Relaxed structures from a DFT study of these cases, among others:
- a bilayer of WSiGeN4 (N-Ge-N-W-N-Si-N from the bottom) on WSi2N4 in AbBcBbA BcCaCcB stacking; sites lettered from the bottom, anions in capitals, strained to a common lattice
- a bilayer of WSiGeN4 (N-Ge-N-W-N-Si-N from the bottom) on WSi2N4 in AbBcBbA CaAbAaC stacking; sites lettered from the bottom, anions in capitals, strained to a common lattice
- a bilayer of WSiGeN4 (N-Ge-N-W-N-Si-N from the bottom) on WSi2N4 midway between AbBcBbA BcCaCcB and AbBcBbA CaAbAaC stacking; sites lettered from the bottom, anions in capitals, strained to a common lattice
- a bilayer of WSiGeN4 (N-Ge-N-W-N-Si-N from the bottom) on WSi2N4 in AbBcBbA AbBcBbA stacking; sites lettered from the bottom, anions in capitals, strained to a common lattice
- a bilayer of WSiGeN4 (N-Ge-N-W-N-Si-N from the bottom) on WSi2N4 sliding from AbBcBbA BcCaCcB to AbBcBbA CaAbAaC stacking; sites lettered from the bottom, anions in capitals, strained to a common lattice
- a bilayer of WSiGeN4 (N-Ge-N-W-N-Si-N from the bottom) on WSi2N4 with its upper layer shifted 1/6 of the cell's long diagonal from AbBcBbA AbBcBbA stacking; sites lettered from the bottom, anions in capitals, strained to a common lattice
- a bilayer of WSiGeN4 (N-Ge-N-W-N-Si-N from the bottom) on WSi2N4 with its upper layer shifted 5/12 of the cell's long diagonal from AbBcBbA AbBcBbA stacking; sites lettered from the bottom, anions in capitals, strained to a common lattice
- a bilayer of WSiGeN4 (N-Ge-N-W-N-Si-N from the bottom) on WSi2N4 with its upper layer shifted 7/12 of the cell's long diagonal from AbBcBbA AbBcBbA stacking; sites lettered from the bottom, anions in capitals, strained to a common lattice

They can include metastable forms, forms that only their symmetry keeps from distorting, and reference structures, such as a clean host or a free molecule. Many lattices were held, and may come from another functional.

A free-standing sheet (1 Ge, 8 N, 3 Si and 2 W atoms), relaxed in r2SCAN+rVV10:
14
Lattice="2.5278 -1.4594 0 2.5278 1.4594 0 0 0 32" pbc="T T F"
N 0 0 7.21
Si 1.685 0 7.693
N 1.685 0 9.428
W 3.37 0 10.677
N 1.685 0 11.925
Si 1.685 0 13.66
N 0 0 14.141
N 0 0 17.591
Ge 1.685 0 18.231
N 1.685 0 20.08
W 3.37 0 21.324
N 1.685 0 22.572
Si 1.685 0 24.308
N 0 0 24.79

A free-standing sheet (1 Ge, 8 N, 3 Si and 2 W atoms), relaxed in r2SCAN+rVV10 with the layers' lateral shift held:
14
Lattice="2.5278 -1.4594 0 2.5278 1.4594 0 0 0 32" pbc="T T F"
N 0.009 0 7.339
Si 1.694 0 7.822
N 1.689 0 9.557
W 3.373 0 10.806
N 1.685 0 12.054
Si 1.673 0 13.789
N 5.042 0 14.27
N 0.859 0 17.463
Ge 2.542 0 18.102
N 2.526 0 19.951
W 4.209 0 21.195
N 2.523 0 22.443
Si 2.518 0 24.178
N 0.833 0 24.661

A free-standing sheet (1 Ge, 8 N, 3 Si and 2 W atoms), relaxed in r2SCAN+rVV10:
14
Lattice="2.5278 -1.4594 0 2.5278 1.4594 0 0 0 32" pbc="T T F"
N 0 0 7.479
Si 1.685 0 7.961
N 1.685 0 9.697
W 3.37 0 10.945
N 1.685 0 12.194
Si 1.685 0 13.929
N 0 0 14.408
N 1.685 0 17.324
Ge 3.37 0 17.962
N 3.37 0 19.811
W 0 0 21.055
N 3.37 0 22.303
Si 3.37 0 24.039
N 1.685 0 24.521

A free-standing sheet (1 Ge, 8 N, 3 Si and 2 W atoms), relaxed in r2SCAN+rVV10 with the layers' lateral shift held:
14
Lattice="2.5278 -1.4594 0 2.5278 1.4594 0 0 0 32" pbc="T T F"
N 5.051 0 7.461
Si 1.681 0 7.944
N 1.683 0 9.679
W 3.369 0 10.927
N 1.685 0 12.176
Si 1.691 0 13.911
N 0.006 0 14.39
N 2.1 0 17.343
Ge 3.786 0 17.981
N 3.792 0 19.83
W 0.423 0 21.073
N 3.794 0 22.321
Si 3.796 0 24.057
N 2.111 0 24.539

A free-standing sheet (1 Ge, 8 N, 3 Si and 2 W atoms), relaxed in r2SCAN+rVV10 with the layers' lateral shift held:
14
Lattice="2.5278 -1.4594 0 2.5278 1.4594 0 0 0 32" pbc="T T F"
N 5.055 0 7.43
Si 1.684 0 7.913
N 1.685 0 9.648
W 3.37 0 10.897
N 1.685 0 12.145
Si 1.687 0 13.88
N 0.001 0 14.36
N 2.528 0 17.373
Ge 4.214 0 18.011
N 4.213 0 19.86
W 0.842 0 21.104
N 4.213 0 22.352
Si 4.213 0 24.087
N 2.528 0 24.57

A free-standing sheet (1 Ge, 8 N, 3 Si and 2 W atoms), relaxed in r2SCAN+rVV10 with the layers' lateral shift held:
14
Lattice="2.5278 -1.4594 0 2.5278 1.4594 0 0 0 32" pbc="T T F"
N 0.003 0 7.441
Si 1.688 0 7.924
N 1.686 0 9.659
W 3.371 0 10.908
N 1.685 0 12.156
Si 1.682 0 13.891
N 5.051 0 14.372
N 2.955 0 17.362
Ge 4.64 0 18
N 4.633 0 19.849
W 1.262 0 21.093
N 4.632 0 22.341
Si 4.631 0 24.076
N 2.946 0 24.559

A free-standing sheet (1 Ge, 8 N, 3 Si and 2 W atoms), relaxed in r2SCAN+rVV10:
14
Lattice="2.5278 -1.4594 0 2.5278 1.4594 0 0 0 32" pbc="T T F"
N 0 0 7.469
Si 1.685 0 7.952
N 1.685 0 9.687
W 3.37 0 10.935
N 1.685 0 12.184
Si 1.685 0 13.919
N 0 0 14.399
N 3.37 0 17.335
Ge 0 0 17.972
N 0 0 19.821
W 1.685 0 21.065
N 0 0 22.313
Si 0 0 24.048
N 3.37 0 24.531

A free-standing sheet (1 Ge, 8 N, 3 Si and 2 W atoms), relaxed in r2SCAN+rVV10 with the layers' lateral shift held:
14
Lattice="2.5278 -1.4594 0 2.5278 1.4594 0 0 0 32" pbc="T T F"
N 5.047 0 7.337
Si 1.677 0 7.82
N 1.681 0 9.555
W 3.368 0 10.803
N 1.685 0 12.052
Si 1.696 0 13.787
N 0.012 0 14.268
N 4.196 0 17.465
Ge 0.827 0 18.104
N 0.845 0 19.953
W 2.532 0 21.197
N 0.848 0 22.445
Si 0.853 0 24.181
N 4.223 0 24.663

A free-standing sheet (1 Ge, 8 N, 3 Si and 2 W atoms), relaxed in rev-vdW-DF2:
14
Lattice="2.5399 -1.4664 0 2.5399 1.4664 0 0 0 32" pbc="T T F"
N 0 0 7.172
Si 1.693 0 7.661
N 1.693 0 9.407
W 3.386 0 10.655
N 1.693 0 11.904
Si 1.693 0 13.65
N 0 0 14.138
N 0 0 17.583
Ge 1.693 0 18.238
N 1.693 0 20.101
W 3.386 0 21.345
N 1.693 0 22.593
Si 1.693 0 24.339
N 0 0 24.827

A free-standing sheet (1 Ge, 8 N, 3 Si and 2 W atoms), relaxed in rev-vdW-DF2 with the layers' lateral shift held:
14
Lattice="2.5399 -1.4664 0 2.5399 1.4664 0 0 0 32" pbc="T T F"
N 0.008 0 7.288
Si 1.702 0 7.776
N 1.697 0 9.522
W 3.389 0 10.771
N 1.693 0 12.019
Si 1.682 0 13.765
N 5.068 0 14.253
N 0.863 0 17.468
Ge 2.555 0 18.123
N 2.538 0 19.986
W 4.229 0 21.229
N 2.534 0 22.477
Si 2.53 0 24.224
N 0.836 0 24.712

A free-standing sheet (1 Ge, 8 N, 3 Si and 2 W atoms), relaxed in rev-vdW-DF2:
14
Lattice="2.5399 -1.4664 0 2.5399 1.4664 0 0 0 32" pbc="T T F"
N 0 0 7.433
Si 1.693 0 7.921
N 1.693 0 9.667
W 3.386 0 10.916
N 1.693 0 12.164
Si 1.693 0 13.91
N 0 0 14.396
N 1.693 0 17.324
Ge 3.386 0 17.978
N 3.386 0 19.841
W 0 0 21.084
N 3.386 0 22.333
Si 3.386 0 24.079
N 1.693 0 24.567

A free-standing sheet (1 Ge, 8 N, 3 Si and 2 W atoms), relaxed in rev-vdW-DF2 with the layers' lateral shift held:
14
Lattice="2.5399 -1.4664 0 2.5399 1.4664 0 0 0 32" pbc="T T F"
N 5.076 0 7.408
Si 1.689 0 7.896
N 1.691 0 9.642
W 3.385 0 10.891
N 1.693 0 12.139
Si 1.699 0 13.885
N 0.006 0 14.371
N 2.109 0 17.349
Ge 3.804 0 18.003
N 3.81 0 19.866
W 0.425 0 21.11
N 3.812 0 22.358
Si 3.814 0 24.104
N 2.121 0 24.592

A free-standing sheet (1 Ge, 8 N, 3 Si and 2 W atoms), relaxed in rev-vdW-DF2 with the layers' lateral shift held:
14
Lattice="2.5399 -1.4664 0 2.5399 1.4664 0 0 0 32" pbc="T T F"
N 5.079 0 7.378
Si 1.692 0 7.866
N 1.693 0 9.613
W 3.386 0 10.861
N 1.693 0 12.11
Si 1.695 0 13.856
N 0.001 0 14.343
N 2.54 0 17.378
Ge 4.234 0 18.032
N 4.233 0 19.895
W 0.846 0 21.139
N 4.233 0 22.387
Si 4.233 0 24.133
N 2.54 0 24.621

A free-standing sheet (1 Ge, 8 N, 3 Si and 2 W atoms), relaxed in rev-vdW-DF2 with the layers' lateral shift held:
14
Lattice="2.5399 -1.4664 0 2.5399 1.4664 0 0 0 32" pbc="T T F"
N 0.003 0 7.394
Si 1.696 0 7.882
N 1.694 0 9.629
W 3.387 0 10.877
N 1.693 0 12.126
Si 1.69 0 13.872
N 5.076 0 14.359
N 2.97 0 17.363
Ge 4.663 0 18.016
N 4.655 0 19.879
W 1.268 0 21.123
N 4.654 0 22.371
Si 4.653 0 24.117
N 2.959 0 24.605

A free-standing sheet (1 Ge, 8 N, 3 Si and 2 W atoms), relaxed in rev-vdW-DF2:
14
Lattice="2.5399 -1.4664 0 2.5399 1.4664 0 0 0 32" pbc="T T F"
N 0 0 7.415
Si 1.693 0 7.903
N 1.693 0 9.649
W 3.386 0 10.897
N 1.693 0 12.146
Si 1.693 0 13.892
N 0 0 14.379
N 3.386 0 17.343
Ge 0 0 17.996
N 0 0 19.859
W 1.693 0 21.103
N 0 0 22.351
Si 0 0 24.097
N 3.386 0 24.585

A free-standing sheet (1 Ge, 8 N, 3 Si and 2 W atoms), relaxed in rev-vdW-DF2 with the layers' lateral shift held:
14
Lattice="2.5399 -1.4664 0 2.5399 1.4664 0 0 0 32" pbc="T T F"
N 5.072 0 7.285
Si 1.686 0 7.773
N 1.69 0 9.519
W 3.385 0 10.768
N 1.693 0 12.016
Si 1.703 0 13.762
N 0.011 0 14.25
N 4.217 0 17.471
Ge 0.831 0 18.126
N 0.849 0 19.989
W 2.544 0 21.232
N 0.852 0 22.481
Si 0.857 0 24.227
N 4.243 0 24.715

A free-standing sheet (1 Ge, 8 N, 3 Si and 2 W atoms), relaxed in optB86b-vdW:
14
Lattice="2.539 -1.4659 0 2.539 1.4659 0 0 0 32" pbc="T T F"
N 0 0 7.178
Si 1.693 0 7.669
N 1.693 0 9.415
W 3.385 0 10.664
N 1.693 0 11.913
Si 1.693 0 13.659
N 0 0 14.15
N 0 0 17.573
Ge 1.693 0 18.23
N 1.693 0 20.092
W 3.385 0 21.336
N 1.693 0 22.585
Si 1.693 0 24.331
N 0 0 24.822

A free-standing sheet (1 Ge, 8 N, 3 Si and 2 W atoms), relaxed in optB86b-vdW with the layers' lateral shift held:
14
Lattice="2.539 -1.4659 0 2.539 1.4659 0 0 0 32" pbc="T T F"
N 0.009 0 7.291
Si 1.701 0 7.782
N 1.697 0 9.528
W 3.388 0 10.777
N 1.693 0 12.026
Si 1.681 0 13.773
N 5.065 0 14.263
N 0.864 0 17.461
Ge 2.555 0 18.117
N 2.537 0 19.979
W 4.228 0 21.223
N 2.533 0 22.472
Si 2.528 0 24.218
N 0.836 0 24.709

A free-standing sheet (1 Ge, 8 N, 3 Si and 2 W atoms), relaxed in optB86b-vdW:
14
Lattice="2.539 -1.4659 0 2.539 1.4659 0 0 0 32" pbc="T T F"
N 0 0 7.434
Si 1.693 0 7.925
N 1.693 0 9.672
W 3.385 0 10.921
N 1.693 0 12.17
Si 1.693 0 13.916
N 0 0 14.405
N 1.693 0 17.319
Ge 3.385 0 17.974
N 3.385 0 19.835
W 0 0 21.079
N 3.385 0 22.328
Si 3.385 0 24.075
N 1.693 0 24.565

A free-standing sheet (1 Ge, 8 N, 3 Si and 2 W atoms), relaxed in optB86b-vdW with the layers' lateral shift held:
14
Lattice="2.539 -1.4659 0 2.539 1.4659 0 0 0 32" pbc="T T F"
N 5.074 0 7.409
Si 1.688 0 7.9
N 1.691 0 9.646
W 3.384 0 10.895
N 1.692 0 12.144
Si 1.699 0 13.89
N 0.006 0 14.38
N 2.109 0 17.344
Ge 3.802 0 17.999
N 3.809 0 19.861
W 0.425 0 21.105
N 3.811 0 22.353
Si 3.813 0 24.1
N 2.12 0 24.591

A free-standing sheet (1 Ge, 8 N, 3 Si and 2 W atoms), relaxed in optB86b-vdW with the layers' lateral shift held:
14
Lattice="2.539 -1.4659 0 2.539 1.4659 0 0 0 32" pbc="T T F"
N 5.077 0 7.38
Si 1.692 0 7.87
N 1.692 0 9.617
W 3.385 0 10.866
N 1.692 0 12.115
Si 1.694 0 13.861
N 0.001 0 14.351
N 2.539 0 17.373
Ge 4.232 0 18.029
N 4.231 0 19.89
W 0.846 0 21.134
N 4.232 0 22.383
Si 4.232 0 24.129
N 2.539 0 24.62

A free-standing sheet (1 Ge, 8 N, 3 Si and 2 W atoms), relaxed in optB86b-vdW with the layers' lateral shift held:
14
Lattice="2.539 -1.4659 0 2.539 1.4659 0 0 0 32" pbc="T T F"
N 0.003 0 7.395
Si 1.695 0 7.886
N 1.694 0 9.632
W 3.386 0 10.881
N 1.692 0 12.13
Si 1.69 0 13.876
N 5.074 0 14.367
N 2.969 0 17.358
Ge 4.662 0 18.013
N 4.654 0 19.875
W 1.268 0 21.119
N 4.653 0 22.367
Si 4.651 0 24.114
N 2.958 0 24.605

A free-standing sheet (1 Ge, 8 N, 3 Si and 2 W atoms), relaxed in optB86b-vdW:
14
Lattice="2.539 -1.4659 0 2.539 1.4659 0 0 0 32" pbc="T T F"
N 0 0 7.415
Si 1.693 0 7.906
N 1.693 0 9.653
W 3.385 0 10.902
N 1.693 0 12.15
Si 1.693 0 13.897
N 0 0 14.387
N 3.385 0 17.338
Ge 0 0 17.993
N 0 0 19.854
W 1.693 0 21.098
N 0 0 22.347
Si 0 0 24.094
N 3.385 0 24.584

A free-standing sheet (1 Ge, 8 N, 3 Si and 2 W atoms), relaxed in optB86b-vdW with the layers' lateral shift held:
14
Lattice="2.539 -1.4659 0 2.539 1.4659 0 0 0 32" pbc="T T F"
N 5.07 0 7.287
Si 1.685 0 7.778
N 1.689 0 9.525
W 3.383 0 10.774
N 1.693 0 12.022
Si 1.703 0 13.769
N 0.012 0 14.259
N 4.214 0 17.464
Ge 0.83 0 18.121
N 0.849 0 19.982
W 2.543 0 21.227
N 0.852 0 22.475
Si 0.857 0 24.222
N 4.242 0 24.712

A free-standing sheet (1 Ge, 8 N, 3 Si and 2 W atoms), relaxed in LDA:
14
Lattice="2.5182 -1.4539 0 2.5182 1.4539 0 0 0 32" pbc="T T F"
N 0 0 7.184
Si 1.679 0 7.665
N 1.679 0 9.398
W 3.358 0 10.633
N 1.679 0 11.867
Si 1.679 0 13.601
N 0 0 14.082
N 0 0 17.656
Ge 1.679 0 18.293
N 1.679 0 20.138
W 3.358 0 21.368
N 1.679 0 22.602
Si 1.679 0 24.336
N 0 0 24.817

A free-standing sheet (1 Ge, 8 N, 3 Si and 2 W atoms), relaxed in LDA with the layers' lateral shift held:
14
Lattice="2.5182 -1.4539 0 2.5182 1.4539 0 0 0 32" pbc="T T F"
N 0.006 0 7.334
Si 1.685 0 7.815
N 1.681 0 9.548
W 3.359 0 10.783
N 1.679 0 12.017
Si 1.671 0 13.751
N 5.028 0 14.231
N 0.851 0 17.506
Ge 2.529 0 18.143
N 2.517 0 19.987
W 4.194 0 21.218
N 2.514 0 22.452
Si 2.511 0 24.186
N 0.832 0 24.667

A free-standing sheet (1 Ge, 8 N, 3 Si and 2 W atoms), relaxed in LDA:
14
Lattice="2.5182 -1.4539 0 2.5182 1.4539 0 0 0 32" pbc="T T F"
N 0 0 7.52
Si 1.679 0 8.001
N 1.679 0 9.735
W 3.358 0 10.969
N 1.679 0 12.204
Si 1.679 0 13.937
N 0 0 14.416
N 1.679 0 17.321
Ge 3.358 0 17.957
N 3.358 0 19.801
W 0 0 21.032
N 3.358 0 22.266
Si 3.358 0 23.999
N 1.679 0 24.481

A free-standing sheet (1 Ge, 8 N, 3 Si and 2 W atoms), relaxed in LDA with the layers' lateral shift held:
14
Lattice="2.5182 -1.4539 0 2.5182 1.4539 0 0 0 32" pbc="T T F"
N 5.033 0 7.485
Si 1.675 0 7.966
N 1.677 0 9.7
W 3.356 0 10.935
N 1.679 0 12.169
Si 1.684 0 13.903
N 0.005 0 14.382
N 2.092 0 17.355
Ge 3.772 0 17.992
N 3.778 0 19.836
W 0.421 0 21.066
N 3.779 0 22.3
Si 3.781 0 24.034
N 2.103 0 24.515

A free-standing sheet (1 Ge, 8 N, 3 Si and 2 W atoms), relaxed in LDA with the layers' lateral shift held:
14
Lattice="2.5182 -1.4539 0 2.5182 1.4539 0 0 0 32" pbc="T T F"
N 5.036 0 7.453
Si 1.678 0 7.934
N 1.678 0 9.668
W 3.357 0 10.902
N 1.679 0 12.137
Si 1.681 0 13.871
N 0.001 0 14.35
N 2.518 0 17.388
Ge 4.197 0 18.024
N 4.197 0 19.868
W 0.839 0 21.098
N 4.197 0 22.332
Si 4.197 0 24.066
N 2.518 0 24.547

A free-standing sheet (1 Ge, 8 N, 3 Si and 2 W atoms), relaxed in LDA with the layers' lateral shift held:
14
Lattice="2.5182 -1.4539 0 2.5182 1.4539 0 0 0 32" pbc="T T F"
N 0.002 0 7.468
Si 1.681 0 7.949
N 1.68 0 9.683
W 3.358 0 10.917
N 1.679 0 12.152
Si 1.677 0 13.885
N 5.033 0 14.366
N 2.943 0 17.373
Ge 4.622 0 18.009
N 4.616 0 19.853
W 1.258 0 21.083
N 4.615 0 22.317
Si 4.613 0 24.051
N 2.935 0 24.532

A free-standing sheet (1 Ge, 8 N, 3 Si and 2 W atoms), relaxed in LDA:
14
Lattice="2.5182 -1.4539 0 2.5182 1.4539 0 0 0 32" pbc="T T F"
N 0 0 7.495
Si 1.679 0 7.976
N 1.679 0 9.709
W 3.358 0 10.944
N 1.679 0 12.178
Si 1.679 0 13.912
N 0 0 14.392
N 3.358 0 17.347
Ge 0 0 17.982
N 0 0 19.826
W 1.679 0 21.057
N 0 0 22.291
Si 0 0 24.024
N 3.358 0 24.505

A free-standing sheet (1 Ge, 8 N, 3 Si and 2 W atoms), relaxed in LDA with the layers' lateral shift held:
14
Lattice="2.5182 -1.4539 0 2.5182 1.4539 0 0 0 32" pbc="T T F"
N 5.031 0 7.329
Si 1.673 0 7.81
N 1.676 0 9.544
W 3.356 0 10.778
N 1.679 0 12.013
Si 1.686 0 13.747
N 0.008 0 14.227
N 4.185 0 17.511
Ge 0.828 0 18.148
N 0.841 0 19.992
W 2.521 0 21.222
N 0.843 0 22.456
Si 0.847 0 24.19
N 4.204 0 24.671

A free-standing sheet (1 Ge, 8 N, 3 Si and 2 W atoms), relaxed in r2SCAN+rVV10 with the layers' lateral shift held:
14
Lattice="2.5278 -1.4594 0 2.5278 1.4594 0 0 0 32" pbc="T T F"
N 2.527 1.451 7.388
Si 1.685 -0.009 7.871
N 1.685 -0.004 9.606
W 3.37 -0.002 10.855
N 1.685 0.001 12.103
Si 1.686 0.011 13.838
N 2.529 -1.447 14.319
N 2.528 0.349 17.414
Ge 4.214 0.35 18.053
N 4.213 0.367 19.902
W 0.842 0.369 21.145
N 4.213 0.371 22.393
Si 4.213 0.375 24.129
N 2.528 0.375 24.611
